Computed values

Ta(CO)3 adsorbed on the Al-terminated Al3Ta(110) surface | rev-vdW-DF2 | shortest bond from adsorbate Ta to surface Al 2.63 Å | Ta-C bond length within the adsorbate 2.07 Å | C-O bond length within the adsorbate 1.17 Å